Task: estimate the r2SCAN+rVV10 result for the etch step (*N)2(*NH)Hf(NH2) + HF(g) + H2O(g) → (*N)2(*NH)HfF + H2O(g) + NH3(g) (HF replacing NH2, with H2O as the proton's relay; Hf in place of the reacting Si atom; the site also has a dative bond to *NH) on β-Si3N4(0001) with 6.0 NH2 and 6.0 NH per nm² (1.50 nm² cell) (remark: not checked against measurements; a proton is already shared or passed in the adsorbed state).
Answer: ΔE_ads of the co-adsorbed reactant pair (negative if favorable) -1.81 eV

Task: estimate the RPBE//r2SCAN+rVV10 result for the etch step (*Ge)3GeF + H2O(g) + H2O(g) → (*Ge)3Ge(OH) + HF(g) + H2O(g) (H2O replacing F, with a second H2O as the proton's relay) on Ge(111) with one F on each top Ge atom (1.25 nm² cell) (remark: not checked against measurements).
Answer: pre-reaction coadsorption energy of both molecules, negative when bound -0.19 eV, reaction energy at infinite separation of both reactants and products 0.19 eV, reaction energy from the separated reactants to the adsorbed products, before desorption -0.16 eV and E_des of both gaseous products 0.35 eV

Task: estimate the rev-vdW-DF2//r2SCAN+rVV10 result for the etch step (*Si)2(*SiH)Si(NH2) + HF(g) + HF(g) → (*Si)2(*SiH)SiF + HF(g) + NH3(g) (HF replacing NH2, with a second HF as the proton's relay) on (100)-oriented silicon (2×1 surface, 1 NH2 + 1 H on each dimer, all NH2 on one side of the dimer row) (1.18 nm² cell) (remark: not checked against measurements).
Answer: ΔE_ads of the co-adsorbed reactant pair (negative if favorable) -1.64 eV, energy of reaction for infinitely separated reactants and products -0.79 eV, reaction energy from separated reactants to adsorbed products -1.37 eV and energy required to desorb both gaseous products 0.59 eV

Q: What does rev-vdW-DF2//r2SCAN+rVV10 give for the etch step (*GeH)(*Si)2Si(OH) + HF(g) + H2O(g) → (*GeH)(*Si)SiF(OH) + *SiH + H2O(g) (HF breaking the Si-Si back bond, with H2O as the proton's relay) on Si0.5Ge0.5(100) surface with OH on the Si atom and H on the Ge atom of every dimer, on alternating sides of the dimer row (at the Si that starts bonded to O at 1.66, Si at 2.35, Si at 2.36 and Ge at 2.47 Å, whose 2.35 Å bond breaks, 1.22 nm² cell) (remark: not checked against measurements; one random arrangement of the alloy)?
A: The ΔE_ads of the co-adsorbed reactant pair (negative if favorable) is -1.25 eV and the reaction energy from separated reactants to separated products at the most favorable site found is -0.91 eV.

Task: estimate the r2SCAN+rVV10 result for the etch step (*O)SiF3 + HF(g) + H2O(g) → *OH + H2O(g) + SiF4(g) (HF breaking the last Si-O back bond, with H2O as the proton's relay; once the site has reacted with 2 HF) on a-SiO2 with a free-OH surface coverage of 1.4 groups/nm² (at the Si that starts bonded to F at 1.56, F at 1.57, F at 1.58 and O at 1.59 Å, whose 1.59 Å bond breaks, 1.45 nm² cell) (remark: not checked against measurements; one patch of a glass that a learned potential made; one site of one small amorphous model; the surface is metastable, as it has a lower form).
Answer: ΔE_ads of the co-adsorbed reactant pair (negative if favorable) -1.40 eV, energy of reaction for infinitely separated reactants and products 0.00 eV, reaction energy from separated reactants to adsorbed products -1.29 eV and energy required to desorb both gaseous products 1.29 eV

Task: estimate the ωB97M-V//r2SCAN+rVV10 result for the etch step *GaCl2 + *N + HF(g) + H2O(g) → *GaCl2-F + *N-H + H2O(g), where F is shared with Ga (HF splitting its H-F bond over GaCl2 and N, with H2O as the proton's relay) on GaN(0001) at θ(Cl) = 0.75 ML with respect to top-layer Ga (1.05 nm² cell) (remark: not checked against measurements; other bonds change too; the polar slab has an unscreened field).
Answer: pre-reaction coadsorption energy of both molecules, negative when bound -1.56 eV

Task: estimate the rev-vdW-DF2//r2SCAN+rVV10 result for the etch step (*NH)(*O)SiF2 + HF(g) + H2O(g) → (*NH)SiF3 + *OH + H2O(g) (HF breaking the Si-O back bond, with H2O as the proton's relay; once the site has reacted with 1 HF) on amorphous Si2N2O with 1.7 NH2, 3.4 OH and 3.4 NH per nm² (at the Si that starts bonded to F at 1.58, F at 1.60, O at 1.62 and N at 1.68 Å, whose 1.62 Å bond breaks, 1.18 nm² cell) (remark: not checked against measurements; one patch of a glass that a learned potential made; one site of one small amorphous model; the surface is metastable, as it has a lower form).
Answer: ΔE_ads of the co-adsorbed reactant pair (negative if favorable) -1.63 eV and reaction energy from separated reactants to separated products at the most favorable site found -0.73 eV

Task: estimate the RPBE//r2SCAN+rVV10 result for the etch step (*C)SiF3 + HF(g) + H2O(g) → *CH + H2O(g) + SiF4(g) (HF breaking the last Si-C back bond, with H2O as the proton's relay; once the site has reacted with 2 HF) on (0001)-oriented 4H-SiC in which every outermost silicon atom carries one hydrogen atom (0.98 nm² cell) (remark: not checked against measurements; on the hexagonally stacked one of this polytype's two terraces).
Answer: ΔE_ads of the co-adsorbed reactant pair (negative if favorable) -0.31 eV

Task: estimate the HSE06-D3(BJ)//r2SCAN+rVV10 result for the etch step (*C)2(*CH)CH + HF(g) + HF(g) → (*C)2(*CH)CF + HF(g) + H2(g) (HF replacing H, with a second HF as the proton's relay) on (2×1)-reconstructed diamond(100) surface, each dimer carbon bonded to a single H (1.01 nm² cell) (remark: not checked against measurements).
Answer: ΔE_ads of the co-adsorbed reactant pair (negative if favorable) -0.47 eV, energy of reaction for infinitely separated reactants and products 0.81 eV, reaction energy from separated reactants to adsorbed products 0.42 eV and energy required to desorb both gaseous products 0.39 eV